a-InGaZnO4 obtained at a quenching rate of 3 K ps⁻¹, O atom (neighbours Ga at 1.86 Å (which has 3 O), In at 2.12 Å (6 O), In at 2.16 Å (6 O), In at 2.37 Å (6 O); 2.91 Å from the defect) at an O vacancy (charge +1; the missing O was bonded to 1 In, 1 Ga and 2 Zn; nearest metals Ga at 1.9 Å, Zn at 2.0 Å, Zn at 2.3 Å, In at 2.5 Å and Zn at 3.0 Å) by LAK on r2SCAN geometries (remark: a learned potential made the glass; this form is never the stable one in HSE06) -> net s spin on the atom (in its PAW sphere) 0.005 electrons, net p spin on the atom (in its PAW sphere) 0.054 electrons